1. RuMo<sub>2</sub>Se<sub>4</sub> (space group P-1), temperature: 780, grain: 50: Boltzmann equation in r2SCAN+rVV10 mean lattice thermal conductivity at 780 K by the Boltzmann equation in r2SCAN 3.76 W/(m K), lattice thermal conductivity in its worst direction at 780 K by the Boltzmann equation in r2SCAN 3.34 W/(m K), ratio of the best direction's lattice thermal conductivity to the worst's at 780 K by the Boltzmann equation in r2SCAN 1.24, mean width of the phonons, as a share of their frequency, at 780 K by the Boltzmann equation in r2SCAN 1.39 %, share of the lattice thermal conductivity that is tunnelling between modes at 780 K by the Boltzmann equation in r2SCAN 2.99 %, mean lattice thermal conductivity in grains of 50 nm at 780 K by the Boltzmann equation in r2SCAN 1.85 W/(m K)